{"formula": "AlGa3N2AsP", "sg": "Cm", "xc": "GGA-PBE", "mean Al-site bond distance (CN = 2) [Å]": 1.995}